Computed values

Task: estimate the r2SCAN+rVV10 result for V2Cr2GaSe8(110) in Imm2, orthorhombic (15.1 Å thick film).
Answer: largest spin moment on one atom 2.995 μB